Simulation summary

When the gas-phase ion-pair formation e⁻ + Co(allyl)(CO) → Co(CO)⁺ + allyl⁻ + e⁻ is calculated with ωB97M-V//ωB97X-D3(BJ) (remark: not checked against measurements; unsure, as CCSD(T) disagrees), the thermochemical threshold Eth(0 K) is 8.77 eV. When Ni substituting for Si at the metastable form of the coincidence interface of Si-terminated NiSi2(111) with O-terminated α-quartz SiO2(0001) (substituting for Si 3.5 Å from the interface plane, one antisite atom per 0.88 nm², matched at 7:4 surface cells, rotated by 19.1°, SiO2 strained by 2.4% and 2.4%) is calculated with DFT (r2SCAN) (remark: not checked against measurements; an idealized interface, with no sites tried inside the SiO2; the partner has distorted; the clean interface may be only metastable), the segregation energy relative to a substitutional site in bulk NiSi2 (negative = favorable segregation) is 1.56 eV. When a self-supporting film (orientation (001), thickness 0.84 nm) of NiSi [Pnma, orthorhombic] (12-atomic-layer slab, both surfaces Si-terminated, unrelaxed spacing of 0.59 Å to the subsurface Ni layer, ordered H adlayer (5.9 atoms/nm²) on the top surface, T = 300 K, transport along [010]) is calculated with RPBE on rescaled r2SCAN geometries (remark: not checked against measurements), the ballistic conductance per unit width G/W is 5.98 G₀/nm, the ballistic electrical conductance divided by cross-section area is 0.546 ×10¹⁵ S/m², the Sharvin conductance per unit area relative to the bulk value is 0.969 and the bulk-normalized conductivity (CRTA, same τ as bulk) is 0.710. When the reaction O-[C3H9Si]* + Ru(EtCp)2 → O-Ru(EtCp)* + [C3H9Si]EtCp (Ru(EtCp)2 = bis(ethylcyclopentadienyl)ruthenium) at a full inhibitor layer of (dimethylamino)trimethylsilane (bound by SiMe3(NMe2) + H* → SiC3H9* + C2H7N; 2.7 per nm²), less one molecule per cell, on amorphous WO3, OH coverage 4.1 nm⁻² (native WOx model) (1.46 nm² slab cell, gas phase at 10 Pa) is calculated with transition-state theory on r2SCAN+rVV10 (remark: not checked against measurements; from a constrained structure, not a true saddle; one patch of a glass that a learned potential made; with estimated vibrations), the lg(A/s⁻¹) for the forward reaction of the adsorbed reactant, T = 250 °C is 13.2 and the decadic logarithm of the rate coefficient in s⁻¹ for reaction out of the adsorbed state at 250 °C is -42.6. We ran a collision-limit estimate on PBE0-D3(BJ) on the gas-phase reaction TiBr(OMe)3 → TiBr(OMe)2 + OMe (remark: not checked against measurements) and found that its log10 of an upper bound on the high-pressure rate constant in s⁻¹ at 200 °C is -21.0, its log10 of an upper bound on the high-pressure rate constant in s⁻¹ at 300 °C is -13.8 and its log10 of an upper bound on the high-pressure rate constant in s⁻¹ at 400 °C is -8.7. We ran ωB97M-V//ωB97X-D3(BJ) on the gas-phase dissociative electron attachment e⁻ + AlMe2(CH2SiMe3) → AlMe2 + CH2SiMe3⁻ (remark: not checked against measurements) and found that its thermochemical threshold Eth(0 K) is 2.84 eV. We ran HSE06 on r2SCAN geometries on an In atom (bonded to 6 O; 3.14 Å from the defect) at interstitial H (charge -1; as H on metal; nearest metals Zn at 1.7 Å, Zn at 1.7 Å, Zn at 2.4 Å, Zn at 3.1 Å and In at 3.1 Å) in a-InGaZnO (In:Ga:Zn = 1:3:2) (remark: such values missed their lab check, which had only other elements; a learned potential made the glass; usually not the lowest form at this charge) and found that its ¹¹⁵In nuclear quadrupole coupling constant (C_Q) is -221 MHz. We ran rev-vdW-DF2//r2SCAN+rVV10 on WCl5 on the (0001) face of low-quartz SiO2 bearing 9.7 geminal silanol groups per nm² (not dissociated, surface concentration 0.70E14 cm-2) (remark: the same calculation in r2SCAN+rVV10 missed its lab check) and found that its adsorption energy E_ads (negative = exothermic) is -0.77 eV. We ran hybrid DFT (HSE06) on the AsGaIn≡As• defect near the interface of Al2O3 on As-ended In0.5Ga0.5As(001) (1.4 Å into the In0.5Ga0.5As from interface 2, the lower As-terminated (001) face of In0.5Ga0.5As against Al2O3, total charge 0, reaction: among the atoms of As• + H2O, a step that breaks O-H and forms As-H) (remark: one path at one site in one model; the reactants have a lower arrangement; not checked against measurements) and found that its EIS relative to neutral DB + H2O(g) is -0.72 eV. When Ti3O5 [C2/m, monoclinic] is calculated with RPBE//rev-vdW-DF2 (remark: not checked against measurements), the ΔHf is -2.76 eV/atom. Experimentally, it has a formation enthalpy of -2457.7 kJ/mol (298 K). We ran r2SCAN-D4//ωB97X-D3(BJ) on the gas-phase dissociative electron attachment e⁻ + PCl2(OtBu) → PCl(OtBu) + Cl⁻ (remark: not checked against measurements) and found that its thermochemical threshold Eth(0 K) is -0.14 eV. When one Kr atom in a-Si2N2O (at the bottleneck of one cell, ring of 6 Si, 3 N and 3 O atoms, centered 1.46 Å from the nearest atom of the unperturbed glass, shortest Kr–Si distance 2.24 Å) is calculated with r2SCAN on r2SCAN+rVV10 geometries (remark: not checked against measurements; a learned potential made the glass; bonds of the glass change), the bottleneck energy of the easiest permeation path through the glass, relative to the permeant in vacuum is 7.91 eV. When the initial uptake of tetrakis(dimethylamido)hafnium after the inhibitor aniline (100 Pa; a layer with a one-molecule gap in each cell wherever it stays) on clean W(110) vs. a-Si3N4, σ(NH2) = 4.3 nm⁻², σ(NH) = 4.3 nm⁻² (precursor partial pressure 10 Pa) is calculated with transition-state theory on rev-vdW-DF2//r2SCAN+rVV10 (no better than guessing on published processes) (remark: this method missed its lab check on sticking probabilities; first steps on ideal surfaces, not a film's selectivity; one patch of a glass that a learned potential made; the slab has a lower form; this approach missed its lab check on selectivity; uptake on W(110) may be too high), the log10 of the uptake rate ratio of W(110) to Si3N4 at 150 °C is 3.5, the log10 of the uptake rate ratio of W(110) to Si3N4 at 250 °C is 4.9 and the log10 of the uptake rate ratio of W(110) to Si3N4 at 350 °C is 5.8. We ran DFT (PBEsol) on tetragonal (P42/nmc) ZrO2 with Ge on 6.25% of the cation sites and uncompensated vacancies on 1.56% of the O sites (stress-free, one quasi-random Zr30Ge2O63 cell) (remark: not checked against measurements) and found that its tr(ε∞)/3 is 5.60. We ran TASK on hcp Ru [P63/mmc] (remark: not checked against measurements) and found that its Fermi surface area (both spin channels included) is 67.9 Å⁻², its ⟨vF⟩ is 8.01 ×10⁵ m/s and its DOS at EF is 0.749 states/(eV atom). When an yttrium-for-aluminum substitution (YAl) in alpha-Al2O3 (defect charge of 0) is calculated with DFT (r2SCAN), the O Bader charge averaged over 3 atoms located 2.1 Å from the center of the defect is -1.60 e, the O Bader charge averaged over 3 atoms located 2.3 Å from the center of the defect is -1.63 e, the Al Bader charge averaged over 4 atoms located 2.9 Å from the center of the defect is 2.51 e, the O Bader charge averaged over 5 atoms located 3.1 Å from the center of the defect is -1.68 e and the O Bader charge averaged over 2 atoms located 4.2 Å from the center of the defect is -1.67 e. When an isolated pair of neutral C and Zr atoms (lowest electronic state found, relative to the separate atoms) is calculated with scalar-relativistic r2SCAN (remark: not checked against measurements), the V(r = 0.125 Å) is 11119.9 eV, the V(r = 0.15 Å) is 8024.0 eV, the V(r = 0.2 Å) is 4682.6 eV, the V(r = 0.25 Å) is 3036.2 eV, the V(r = 0.3 Å) is 2033.0 eV and the V(r = 0.35 Å) is 1392.6 eV. We ran ωB97M-V//ωB97X-D3(BJ) on gaseous NbBr2 (name: niobium dibromide) (remark: a ground state's spin is unsure) and found that its ΔE for anion relaxation from the neutral equilibrium structure is -0.24 eV. When the gas-phase dissociative ionization e⁻ + ZrCp(OH)3 → ZrCp(OH)2⁺ + OH + 2 e⁻ is calculated with PBE0-D3(BJ)//ωB97X-D3(BJ) (remark: not checked against measurements), the thermochemical threshold Eth(0 K) is 10.81 eV. When TaF5(a) → TaF4(a) + F(a) on the Si-terminated (10-12) face of TaSi2 is calculated with optB88-vdW//rev-vdW-DF2 (remark: this method puts whole depositions too far uphill), the ΔEr (each adsorbed species calculated separately) is -0.33 eV. When the gas-phase reaction SiHF3 → SiF3 + H is calculated with rev-vdW-DF2//PBE0-D3(BJ) (remark: not checked against measurements), the reaction enthalpy ΔrH at T = 298 K is 402.6 kJ mol⁻¹. We ran r2SCAN+rVV10//rev-vdW-DF2 on CHOH adsorbed on the Pt(111) surface (remark: the same calculation in rev-vdW-DF2 missed its lab check) and found that its formation energy taking CH4(g), H2O(g) and H2(g) as reference states is 1.00 eV. We ran DFT (PBEsol) on beryllium- and zirconium-codoped wurtzite AlN, with 12.5% and 12.5% of cation sites occupied, respectively (0 GPa, Al36Be6Zr6N48 quasirandom supercell, single configuration, one polar domain) (remark: not checked against measurements; linear only in small strains; functionals disagree widely) and found that its piezoelectric tensor element e33 is 2.42 C m⁻². We ran scalar-relativistic PBE0 on the Be–I pair (neutral atoms, isolated) (b = 0 trajectory on the lowest electronic state found, as a function of relative translational energy) (remark: not checked against measurements) and found that its r_min at 1000 eV is 0.3782 angstrom and its r_min at 3000 eV is 0.2351 angstrom. When I_Nb in NbSi2(10-12) (Si-terminated, site depth 1.2 Å) (I displaced from the lattice site after relaxation) is calculated with r2SCAN+rVV10 on rescaled rev-vdW-DF2 geometries (remark: the same calculation in rev-vdW-DF2 missed its lab check on pure metals; a host atom moved far off its site; reference state: a host atom moved far off its site), the energy of the impurity at this site relative to the same kind of site 4.1 Å deep (negative means more stable here) is -5.24 eV. We ran ωB97M-V with measured sublimation enthalpies and rev-vdW-DF2's formation energy of the solid on the reaction Ti(CH3)2Cp2(g) + 2 SiH3CH3(g) → TiSi2(s) + 14/5 CpH(g) + 28/5 H2(g) (remark: this method missed its lab check) and found that its ΔH_rxn(298 K) is 2.18 eV. We ran DFT (r2SCAN) on interstitial C in wurtzite AlN [P63mc] (net spin 1 μB at charge +1 and 2 μB at charge 0) (remark: the spin is unsure; such values missed their lab check) and found that its energy released on relaxing charge state +1 from the equilibrium geometry of charge state 0 to its own is 1.06 eV, its SHR in charge state +1, from the geometry of charge state 0 is 18, its effective phonon energy ħΩ in charge state +1, along the +1/0 configuration coordinate is 54 meV, its energy released on relaxing charge state 0 from the equilibrium geometry of charge state +1 to its own is 0.98 eV, its SHR in charge state 0, from the geometry of charge state +1 is 15 and its effective phonon energy ħΩ in charge state 0, along the +1/0 configuration coordinate is 59 meV. We ran RPBE on rescaled r2SCAN geometries on the bound N–vacancy pair, with the vacancy on the Ti site, in TiSi [Pnma, orthorhombic] (nitrogen with 2 Si and 3 Ti in its coordination shell) (remark: not checked against measurements) and found that its binding energy of interstitial nitrogen to the vacancy excluding ZPE (positive for attraction) is 0.58 eV and its Eb(N–vacancy) for interstitial N (positive = bound, incl. r²SCAN ZPE) is 0.58 eV. We ran r2SCAN with semicore states on an O atom (bonded to 2 In and 2 Zn at 1.97 to 2.18 Å) in a-InZnO (In:Zn = 1:1) (undefected host, quenched structure no. 1) (remark: such values missed their lab check; a learned potential made the glass) and found that its C_Q (e²qQ/h) of ¹⁷O is -1.36 MHz. We ran RPBE//rev-vdW-DF2 on the reaction CHNH2* → CNH2* + H* on Al/Ni-terminated NiAl(110) (remark: not checked against measurements) and found that its ΔEr (each adsorbed species calculated separately) is 0.06 eV. When the gas-phase dissociative electron attachment e⁻ + ZnEt(CF3) → Zn(CF3)⁻ + C2H5 is calculated with ωB97M-V//ωB97X-D3(BJ) (remark: not checked against measurements), the thermochemical threshold Eth(0 K) is 1.12 eV. When Al dopant on the Zr site at the 180° (100) domain wall in orthorhombic Pca2_1 ZrO2 (with the tetragonal pattern reversed and the polar layers in register, charge -1, defect at (0, 0, 0) of the non-polar parent's cell, one defect per 51 Å² of wall) is calculated with r2SCAN+rVV10 (remark: not checked against measurements; the wall slides freely from some places; the wall is held partway through a step, so it depends on the defects' spacing; uncorrected for its images' field, which can attract the wall), the binding energy between defect and domain wall, Eb > 0 for attraction is 0.249 eV.